Computed values

* NaLaCd4P4(100) surface [#10], 14.0 Å slab: DFT (PBE) (remark: doubtful: it includes the strain energy of another functional's geometry) surface formation energy 0.41 J m⁻²
* VS2 [#164]: PBE+D3(BJ) volume 15.9 A^3/atom
* Ni2GaBi(100) surface [#31], 6.1 Å slab: vdW-DF-C09 (remark: doubtful: it includes the strain energy of another functional's geometry) surface formation energy 1.48 J m⁻²
* Sn3SiO8 [P2]: PBE+D3 (remark: doubtful: it includes the strain energy of another functional's geometry) excess enthalpy over a mechanical mixture of Pbcn SnO2 and Pbcn SiO2 63.66 meV atom⁻¹
* bulk Janus 3R-MoSeS: DFT-LDA volume 17.9 A^3/atom
* Sn2Si5Ge7 [Cm], Al substituting for Si (site 3 of 5), 1 in 15: DFT (PBEsol) (remark: doubtful) energy of substitution -0.15 eV
* SnSiO4(010) surface [#7], 5.3 Å slab: SevenNet-0 (machine-learned potential) surface formation energy 0.55 J m⁻²
* HfW3O8 [#1]: DFT (PBE) density of states within about 0.4 eV of the Fermi energy 0.422 states/eV per atom
* CoNiAl [#156]: EAM (force field) shear modulus (VRH average) 69.42 GPa, aggregate Young's modulus Y (VRH) 185.3 GPa, elastic stiffness coefficient c11 317.4 GPa, elastic stiffness coefficient c12 148.8 GPa, elastic stiffness coefficient c13 107.6 GPa, elastic stiffness coefficient c33 318.1 GPa
* AgInTe2 [#122], neutral vacant Te site, simulation box of 32 atoms: DFT (PBE) calculated maximum gap around the Fermi energy 0.330 eV, calculated electronic gap between occupied and empty levels 0.330 eV [experiment: undoped AgInTe2 (I-42d): band gap 0.93 eV]
* Co, (001)-oriented film, ≈10 Å thick, Co → Cu substitution at the outermost Co sites: DFT (PBEsol) (remark: doubtful) magnetic moment per atom 1.07 Bohr magnetons per atom
* Hf2ZrTiO8 [#121], neutral vacant O site (4-fold site), simulation box of 24 atoms: DFT (PBE) calculated maximum gap around the Fermi energy 2.401 eV, calculated electronic gap between occupied and empty levels 0.510 eV